DFT results

K6NbAs3O (P2_13)
functional: r2SCAN+rVV10
band gap pressure coefficient: 116 meV/GPa
calculated V(dE_g/dV): -2.60 eV
calculated volume deformation potential of the minimum direct band gap: -2.62 eV
K: 22.5 GPa